We ran MACE-MPA-0 (machine-learned potential) on Cu₂CdSnSeTe₃ (Cm) and found that its E_form is -0.28 eV per atom.

When a neutral Nb-on-Ru antisite in Ta2NbWRu2 (Cmmm) (24-atom cell) is calculated with r2SCAN+SOC, the density of states within about 0.4 eV of the Fermi energy is 0.472 states/eV per atom.

We ran mTASK on an Ir-on-Nb substitution (Ir_Nb) in monoclinic indium orthoniobate (1 in 4) and found that its total spin moment per cell is 2 Bohr magnetons and its maximum site-projected spin moment is 1.212 Bohr magnetons.

We ran MS-PBEl on Ba3As (R-3m) and found that its density of states within about 0.2 eV of the Fermi energy is 1.005 states/eV per atom and its ⟨v_F⟩ is 2.129 10⁵ m/s.

We ran r2SCAN+SOC on a neutral Nb-site vacancy (V_Nb) (site 4 of 4) in HfTaNb₆ (Amm2) (32-atom cell) and found that its density of states within about 0.4 eV of the Fermi energy is 1.279 states/eV per atom.

We ran HSE06 hybrid DFT on the PbTe₂ (100) surface (I4/mcm) (10.3 Å film) (remark: doubtful) and found that its electron affinity is 4.69 eV.

We ran optB86b-vdW on a neutral In-site vacancy (V_In) (site 4 of 4) in In₄GaAl₃P₈ (Pm) (32-atom cell, from the pure elements) (remark: doubtful: it includes the strain energy of another functional's geometry) and found that its ΔE_f is 3.51 eV.

We ran DFT (PBEsol) on Ba3Pt7Sn2 (C2/m) and found that its density of states within about 0.4 eV of the Fermi energy is 0.403 states/eV per atom.

We ran r2SCAN meta-GGA on a Pb-on-Ag substitution (Pb_Ag) in Y₄Ag (I4/m) (1 in 5) and found that its substitution energy E_sub is -0.69 eV.

When a (110) film of Ti2ZnGe3 (about 8 Å thick (on the ordered crystal's own axes), with Hf for the outermost Ti) is calculated with DFT (PBEsol), the mean nearest-neighbor separation is 2.566 Å, the thickness between the outermost atoms is 7.459 Å and the nearest-neighbor distance between a substituted site and the rest of the film is 2.572 Å.

We ran r2SCAN+D3(BJ) on a neutral F-site vacancy (v_F) (site 2 of 2) in AgVF₆ (P4₂/mcm) (32-atom cell, from the pure elements) (remark: doubtful: it includes the strain energy of another functional's geometry) and found that its ΔE_f is 2.79 eV.

When La₄SnPb₃O₄ (I4mm) is calculated with rev-vdW-DF2, the E_form is -2.29 eV per atom.